Crystal & Space group & Theory & Optical relative permittivity at the r²SCAN level \\
\hline
calcium cyanate & R3c & r2SCAN, on the structure from HSE06 & 3.09 \\
BiTaOF6 & Pnma & r2SCAN, on the structure from r2SCAN & 3.09 \\
magnesite (MgCO3) & R-3c & r2SCAN, on the structure from HSE06 & 2.65 \\
LiBeP & P4/nmm & r2SCAN, on the structure from HSE06 & 7.51 \\